First-principles data

| Compound | Symmetry | Case | Method | Remark | Result |
|---|---|---|---|---|---|
| CdS | #216 | shear displacement of 1/2[110] across the (001) slip plane, slip between atomic layers separated by 1.47 Å | DFT (r2SCAN) | - | slip vector length 4.156 Å |
| T-phase (P42/nmc) ZrO2 (101) film with 5 layers of metal ions and vacuum on both sides | - | indexing cell 3.6 Å × 3.6 Å × 5.2 Å, H2O uptake of 2 per 45 Å² per side | r2SCAN+rVV10 | not checked against measurements | mean bond length in cation layer 1 (counted from the surface, mean of both faces) 2.130 Å; mean bond length in cation layer 2 (counted from the surface, mean of both faces) 2.144 Å; mean bond length in cation layer 3 (counted from the surface, mean of both faces) 2.148 Å |
| Ta(HCl)NCl3 adsorbed on the N-terminated (10-11) surface of ε-TaN | - | - | rev-vdW-DF2 | this method missed its lab check; some starts fell apart, so it may be short-lived | formation energy (against Ta(s), HCl(g), NH3(g) and H2(g)) -7.28 eV |
| Nb_Mo–V_Se complex in free-standing monolayer 2H-MoSe2 | - | - | r2SCAN+rVV10 | not checked against measurements | formation energy when neutral (from bcc Nb, bcc Mo and solid Se) 2.25 eV |
| gas-phase dissociative ionization e⁻ + 1-C4F8 → CF2CFCF2 + CF3⁺ + 2 e⁻ | - | parent molecule: octafluoro-1-butene | B2GP-PLYP-D3(BJ)//ωB97X-D3(BJ) | this method's mean absolute error is over its lab check's limit | thermochemical threshold energy at 0 K 12.71 eV |
| β-Si3N4 | #176 | interstitial Mg (Mg_i), direction-averaged, q = +2, n_def = 1e20 cm⁻³, carrier-phonon scattering not included | HSE06 (partly with r2SCAN force constants) + T-matrix and Boltzmann transport | the same calculation in r2SCAN missed its lab check on dopants that give free carriers; the defect's scattering is probably a little low; this method makes the pure crystal's conductivity far too high; rough, as an atom is too loosely held to be harmonic | added thermal resistivity at 300 K 2.0 m K/kW |
| single gas-phase pair of neutral Si atoms | - | lowest-lying state found, central collision (b = 0), energy in the centre-of-mass frame | scalar-relativistic PBE0 | not checked against measurements | distance of closest approach (at 1 eV) 1.634 Å; distance of closest approach (at 3 eV) 1.552 Å; distance of closest approach (at 10 eV) 1.379 Å; distance of closest approach (at 30 eV) 1.138 Å; distance of closest approach (at 100 eV) 0.834 Å; distance of closest approach (at 300 eV) 0.606 Å |
| gaseous [Zr(OMe)4]2 | - | - | PBE0-D3(BJ) | - | dipole moment 0.15 D; HOMO energy -7.32 eV; computed HOMO-LUMO gap 7.02 eV; zero-point energy 873.0 kJ/mol; standard entropy at 298 K 881 J/(mol K); harmonic wavenumber of the strongest infrared band 1213 cm-1 |